Simulation summary

With r2SCAN meta-GGA, we obtain for an As_Mg center in periclase (magnesium oxide) (neutral charge state with 1 unpaired electron) a displacement of As from the lattice site of 0.00 Å.